DFT results

Formula	Symmetry	Functional	Magnetic moment per atom [μB/atom]
U2Fe2Sn	P4/mbm	DFT (r2SCAN)	0.27
MnF3	P6/mmm	r2SCAN+U	1.00
SrBi2O4	R-3m	DFT (r2SCAN)	0.00
Ba2NH	P-3m1	r2SCAN+rVV10	0.00
CaY3H6	R-3m	DFT (r2SCAN)	0.04
CsNa4Br5	I4mm	r2SCAN+rVV10	0.00
Hf3Al4C6	R-3m	DFT (r2SCAN)	0.00
Ba3MnTc2O9	R3m	r2SCAN+U	0.20